DFT results

formula & space group & case & functional & remark & result \\
\hline
(111)-oriented bixbyite Y$_2$O$_3$ with a clean surface & - & ligand transfer O* + BF3 → O-BF2* + F*, which hands F to a top Y atom (originally bonded to 5 O), 1.94 nm² cell & rev-vdW-DF2//r2SCAN+rVV10 & not checked against measurements & adsorption energy E$_{ads}$ prior to reaction, with negative values for exothermic adsorption -2.62 eV \\
a single Bi adatom at a B step (with a triangular microfacet) of Ti(0001) & - & - & transition-state theory on RPBE with PBEsol's prefactor & the same calculation in r2SCAN+rVV10 missed its lab check on barriers & interlayer mass-transport rate per path, hopping mechanism, downward, at 25 °C 0.11 s⁻¹; interlayer mass-transport rate per path, hopping mechanism, downward, at 100 °C 43 s⁻¹; interlayer mass-transport rate per path, hopping mechanism, downward, at 250 °C 38000 s⁻¹; interlayer mass-transport rate per path, hopping mechanism, downward, at 400 °C 1.6e+06 s⁻¹ \\
In-Ga-Zn oxide (amorphous, 1:3:6 metal atomic ratio) & - & O atom (bonded to 1 In, 1 Ga and 2 Zn; 3.72 Å from the defect) at interstitial H (charge -1; as a hydroxyl; nearest metals Zn at 2.3 Å, Zn at 2.5 Å, Ga at 2.6 Å, Ga at 2.6 Å and Zn at 2.7 Å) & LAK on r2SCAN geometries & such values missed their lab check; a learned potential made the glass; it may ionize in a larger cell; metals trap two of the electrons, and in HSE06 such forms are almost never as stable as charge +1 & ¹⁷O quadrupole coupling C_Q (eQV_zz/h) 2.27 MHz \\
hydroxylated monoclinic HfO$_2$($\bar{1}$11) with terminal and bridging OH densities of 2.3 and 2.3 nm⁻² respectively & - & band of the Hf-O stretch of O bonded to two Hf (mixed with the antisymmetric Hf-O stretch of O bonded to four Hf; one mode per cell) at the reacting site after the step O-H* + Hf(OMe)4 → O-Hf(OMe)3* + MeOH, 1.3 nm² cell & r2SCAN+rVV10 & the product may have lower forms & mean bond length ⟨r⟩ of the stretching bonds 2.052 Å; Cartesian interatomic force constant along the bond 8.8 eV/Å²; fraction of the band's vibrational character from the assigned motion 58 % \\
2H-aluminum nitride & - & $\mathrm{V_{N}}$–$\mathrm{Be_{Al}}$ center, charge +1, spin 1/2, about Cs symmetry, nucleus: Al with 4 N at 1.88 to 1.91 Å, 3.0 Å from the atom with the most spin, mean of 2 alike & r2SCAN on HSE06 geometries & - & integrated spin magnetization in the atom's Voronoi volume 0.005 electrons \\
wurtzite zinc oxide & - & $\mathrm{S_{O}}$–$\mathrm{Cu_{Zn}}$ center, charge +1, spin 1, about Cs symmetry, nucleus: O with 4 Zn at 1.95 to 1.98 Å, 5.39 Å from the atom with the most spin & HSE06 & - & spin-up minus spin-down p occupation in the atom's PAW sphere 0.016 electrons \\
Si(100)-(2×1) with 0.5 ML NH$_2$ and 0.5 ML H (one of each on every dimer, NH$_2$ all on one side of the row) & - & band of the twist of CH2 bonded to C and N (mixed with the wag of CH2 bonded to C and N; 3 modes per cell) at the reacting site after the step N-H* + Hf(NEtMe)4 → N-Hf(NEtMe)3* + HNEtMe, 1.2 nm² cell & rev-vdW-DF2 & the product may have lower forms & intensity-weighted average harmonic wavenumber 1285 cm⁻¹ \\
hydroxyl-terminated β-Ga$_2$O$_3$(010), 5.8 terminal OH and 5.8 bridging OH per nm² & - & reaction O-In(NMe2)2* + H2O → O-In(NMe2)(OH)* + HNMe2 (co-reactant's ligand exchange; following O-H* + In(NMe2)3 → O-In(NMe2)2* + HNMe2; the grafted In is bonded to one O and two OH of the surface), 1.37 nm² cell & r2SCAN+rVV10 & this method missed its lab check on barriers; a barrierless path may exist; a higher saddle may lie on the way; the saddle covers only a later part of the step; the saddle covers only part of the step & reverse barrier from the adsorbed products 0.01 eV \\
amorphous In-Ga-Zn oxide (In:Ga:Zn = 4:2:3) & - & O atom (bonded to 2 In and 1 Zn; 2.65 Å from the defect) at an O vacancy with one H 2.2 Å away (charge -1; as H on metal; the missing O was bonded to 1 In, 1 Ga and 2 Zn; the metals nearest to the vacant site are Zn at 1.4 Å, Ga at 1.5 Å, Zn at 2.0 Å, In at 2.4 Å and Zn at 3.4 Å) & r²SCAN & not checked against measurements; a learned potential made the glass; it may ionize in a larger cell; metals trap two of the electrons, and in HSE06 such forms are almost never as stable as charge +1; without the cell's charged background, about 0.2 eV higher per unit of positive charge; with the core hole its sign may differ & O 1s XPS binding energy shift (initial-state approximation) referenced to the mean of all O sites in the defect-free film -0.39 eV; O 1s binding energy shift in the initial-state approximation, relative to the same atom without the defect -0.11 eV \\
ordered Hf$_{0.5}$Zr$_{0.5}$O$_2$ & No. 7 & $\mathrm{Ti_{Hf}}$–$\mathrm{Al_{Zr}}$ center, polar orthorhombic phase, Hf and Zr in alternate (001) planes, charge -2, spin 1/2, about C1 symmetry, nucleus: Ti with 6 O at 2.02 to 2.20 Å, part of the defect and with the most spin & PBEsol on HSE06 geometries & transition-metal guests' couplings missed their lab check; the orbital term is left out, and may be large & A$_{dip}$(⁴⁷Ti) (A∥ = A$_{iso}$ + 2A_dip) 14.5 MHz \\
(V_N + H) near the interface of GaN(0001) with overlying Al$_2$SiO$_5$ & - & 0.8 Å into the GaN from interface 2, the N face, (000-1), of GaN against Al2SiO5 & HSE06 & one site in one model; its depth differs with its charge; this method missed its lab check & isotropic Ga-69 hyperfine coupling constant of the atom with the largest spin density, charge state -1 1878.9 MHz \\
Mo(C$_6$H$_6$)$_2$ adsorbed on the Ru(0001)(2×2)-O surface with O in hcp hollows at 1/4 ML & - & coverage 0.99 per nm², intact & rev-vdW-DF2 & partly dissociated, with a bond stretched by over 18%; at best metastable, as a reacted form is lower in r2SCAN+rVV10; a bond of the surface opens & shortest interfacial Mo-Ru bond, adsorbate Mo to substrate Ru 2.28 Å \\
molybdenum mononitride & No. 62 & P trapped at a vacancy of Mo & PBEsol on rescaled r2SCAN geometries & not checked against measurements; the small cell strains the interstitial, raising its energy & log10 of the vacancy concentration per host atom required to trap 50% of the P at 100 °C -33.2; log10 of the vacancy concentration per host atom required to trap 50% of the P at 400 °C -18.5; log10 of the vacancy concentration per host atom required to trap 50% of the P at 800 °C -11.7 \\
rutile germanium dioxide & No. 136 & $\mathrm{Si_{Ge}}$–$\mathrm{Al_{Ge}}$ center, charge -1 & r²SCAN & - & Ge Bader charge averaged over 2 atoms located 4.3 Å from the center of the defect 2.58 e \\
bare amorphous InGaZnO4 & - & reaction SiH(NMe2)3 → SiH(NMe2)2* + NMe2* (dissociative adsorption), 1.16 nm² cell & r2SCAN+rVV10 & one patch of a glass that a learned potential made; so low a frequency is only rough & lower limit of the transition-state imaginary vibrational frequency 77 cm⁻¹ \\
GaF$_3$(01$\bar{1}$2), fivefold site & - & ligand transfer F* + Ga(NMe2)3 → NMe2* + GaF(NMe2)2, which hands NMe2 to a top Ga atom (originally bonded to 5 F), 2.01 nm² cell & RPBE//r2SCAN+rVV10 & not checked against measurements & adsorption energy E$_{ads}$ prior to reaction, with negative values for exothermic adsorption -0.32 eV; ΔE from separated reactants to adsorbed products, prior to desorption -0.13 eV \\
alpha-alumina & No. 167 & $\mathrm{In_{Al}}$ defect, in its lowest form at each charge & DD-r2SCAN & not checked against measurements & minimum principal component of the elastic dipole tensor for q = 0 (positive = expansive) 14.4 eV; median of the three elastic dipole tensor eigenvalues for the defect with charge 0 (positive when the crystal tends to expand) 18.7 eV; maximum eigenvalue of the elastic dipole tensor P$_{ij}$ for q = 0 (positive = expansive) 18.7 eV \\
O$_2$ as a molecular interstitial in an amorphous oxide with cation composition In:Ga = 1:5 & - & - & HISS & a learned potential made the glass; not checked against measurements, and a related check on crystals missed & (0/-2) transition level SD over void-adjacent sites 0.16 eV; (0/-1) transition level SD over void-adjacent sites 0.32 eV; (-1/-2) transition level SD over void-adjacent sites 0.12 eV \\
Na$_2$Si$_2$O$_5$ with an amorphous structure & - & reaction Na-O + H2 → Na-H + H-O of one molecule with one Na-O bond, at one 2.24 Å bond picked as typical, with the attacked Na bonded to 5 O, and the leaving O to 1 Si and 3 Na at angles of 86°, 116° and 120° to the bond & PBE0-D3(BJ) on r2SCAN+rVV10 geometries & a learned potential made the glass; the attacked bond doesn't fully break & computed electronic gap of the cell at k = 0 in the transition state (TS) 5.96 eV; computed supercell band gap at Γ in the product state 4.98 eV \\
Co substituting for Ni at the coincidence interface of NiAl(110) with Si-terminated 3C-SiC(111) & - & one solute atom per 1.16 nm², matched at 10:14 surface cells, rotated by 10.9°, SiC strained by 1.4% and -0.6% & RPBE & the same calculation in r2SCAN missed its lab check; an idealized interface, with no sites tried inside the SiC & effect of solute on work of separation, per solute atom, Rice-Wang (positive = cohesion-enhancing, negative = embrittling), NiAl-side fracture surface carrying the solute 0.19 eV \\
non-polar orthorhombic (Pbcn) HfO2 with La on 12.5% of the cation sites and compensating vacancies on 3.12% of the O sites, with the dopants filling adjacent cation planes in turn, normal to the polar phase's b axis & - & stress-free, Hf28La4O62 cell & r2SCAN+rVV10 & - & effective coordination of La atoms 6.7; mean bond distance of La to its bonded neighbours 2.418 Å; effective coordination of Hf atoms 5.7; mean bond distance of Hf to its bonded neighbours 2.087 Å; effective coordination of O atoms 2.8; mean bond distance of O to its bonded neighbours 2.104 Å \\
4H-silicon carbide & No. 186 & $\mathrm{C_{i}}$–$\mathrm{S_{C}}$ center, on the hexagonal site of C, net spin 1 μB at charge +1 and 0 μB at charge 0, in a metastable form at charge +1 & HISS & it has rearranged away from the named sites; such values missed their lab check & vertical emission energy for radiative electron capture at charge state +1 1.46 eV; vertical photoionisation energy for electron release from charge state 0 3.27 eV; vertical PL energy, valence band hole captured by the defect at q = 0 0.41 eV; vertical valence-band-to-defect transition energy, initial charge +1 2.22 eV \\
amorphous ternary oxide containing gallium and zinc in a mole ratio of 1 to 2 & - & O atom (bonded to 2 Ga and 1 Zn; 3.54 Å from the defect) at interstitial H (charge -1; as a hydroxyl; nearest metals Zn at 2.5 Å, Zn at 2.6 Å, Ga at 2.7 Å, Zn at 2.7 Å and Ga at 2.7 Å) & r²SCAN & not checked against measurements; a learned potential made the glass; metals trap two of the electrons, and in HSE06 such forms are almost never as stable as charge +1; includes a lasting rearrangement of the glass; without the cell's charged background, about 0.2 eV higher per unit of positive charge; with the core hole its sign may differ & O 1s XPS binding energy shift (initial-state approximation) referenced to the mean of all O sites in the defect-free film -0.06 eV; O 1s binding energy shift in the initial-state approximation, relative to the same atom without the defect -0.33 eV \\
trinickel silicide & No. 221 & vacancy-mediated La diffusion, on Ni's site, paired with a vacancy of Ni & PBEsol on r2SCAN geometries & not checked against measurements; an upper bound; activation energies built on it missed their lab check & 3D migration barrier 2.57 eV; energy of the highest solute–vacancy exchange transition state above the lowest-energy solute–vacancy pair 2.37 eV \\
Ni$_2$Al$_3$ & No. 164 & Ar trapped at a vacancy of Al, the lowest of the inequivalent Al sites, Ar next to 5 Al and 2 Ni, host Ni displaced off the lattice sites & PBEsol on rescaled r2SCAN geometries & not checked against measurements; includes the vacancy's move to another kind of site & ZPE-uncorrected E$_{bind}$(Ar_i–vacancy) with attraction taken as positive 3.30 eV; energy released when the vacancy captures an interstitial Ar atom (positive if exothermic, with r²SCAN zero-point correction) 3.31 eV \\
gas-phase dissociation NbF5(OMe2)⁺ (in loosely held pieces) → NbF4(OMe2) + F⁺ & - & - & ωB97M-V//ωB97X-D3(BJ) & not checked against measurements & D(0 K) 12.35 eV \\
HCO adsorbed on Mo(110) precovered with 10.7 CO per nm² & - & 1.12 nm² cell & optB88-vdW//rev-vdW-DF2 & the same calculation in rev-vdW-DF2 missed its lab check on clean surfaces & ΔE$_f$ (vs. CH$_4$(g), H$_2$O(g), H$_2$(g)) 1.30 eV; coverage-induced change in adsorption energy from the clean surface (positive if weaker) 1.15 eV \\
amorphous SiO$_2$ surface bearing 4.1 OH groups per nm² & - & reaction O-H* + O-Cu(hfac)* → (O)2Cu* + Hhfac (later ligand exchange; following O-H* + Cu(hfac)2 → O-Cu(hfac)* + Hhfac; the grafted Cu is bonded to one O and one OH of the surface), 1.45 nm² cell & r2SCAN+rVV10 & one patch of a glass that a learned potential made & transition-state interatomic distance of the H–O bond made in the reaction 0.98 Å; transition-state interatomic distance of the Cu–O bond made in the reaction 1.89 Å; R(O-H) in the transition-state geometry, bond broken 2.21 Å; TS bond length of the shorter of the two Cu–O bonds that are cleaved 2.00 Å; TS bond length of the longer of the two Cu–O bonds that are cleaved 3.27 Å; lower limit of the transition-state imaginary frequency 391 cm⁻¹ \\
rhombohedral LaAlO3 & R-3c & vanadium (V, which isn't a vacancy) on Al's site, net spin 0 μB at charge +2 and 1 μB at charge +1 & r²SCAN & such values missed their lab check & 0 K emission peak width (FWHM) for capture of a CBM electron by the +2 charge state 0.49 eV \\
gas-phase protolysis Ta((CH3)3CN)(N(CH3)2)3 + (CH3)3CNH2 → Ta((CH3)3CNH)((CH3)3CN)(N(CH3)2)2 + HN(CH3)2 & - & - & r2SCAN-D4//ωB97X-D3(BJ) & the same calculation in ωB97M-V missed its lab check on activation energies & enthalpy of activation at 298 K (singlet pathway, from separated reactants) 6.7 kJ/mol \\
gas-phase oxidative addition of SiH$_4$ to Rh(CH$_2$CHCH$_2$)(CO)$_2$ to form RhH(CH$_2$CHCH$_2$)(SiH$_3$)(CO)$_2$ & - & - & transition-state theory with Eckart tunneling on ωB97M-V//ωB97X-D3(BJ) & this method missed its lab check on rates; a lower saddle may exist; part of the path wasn't followed, so the barrier may be higher; may be far slower at low pressure & log10 k$_{HPL}$ at 100 °C (k in cm³/molecule/s) -15.2; log10 k$_{HPL}$ at 200 °C (k in cm³/molecule/s) -14.8; log10 k$_{HPL}$ at 300 °C (k in cm³/molecule/s) -14.6; log10 k$_{HPL}$ at 400 °C (k in cm³/molecule/s) -14.3 \\
aqueous cleavage of the Si-Sb bond of SiF3-SbH2 (a cluster model of antimony-doped silicon) by F⁻ & - & 3 further explicit waters, etchant at 1 mol/L, associative path & LC-ωPBE-D3(BJ)/SMD//B3LYP-D4 & this method missed its lab check; the change with temperature is unreliable; rough, as its top isn't a saddle & log10 of the pseudo-first-order Eyring rate constant per bond in s⁻¹ at 80 °C and 1 mol/L etchant 6.2 \\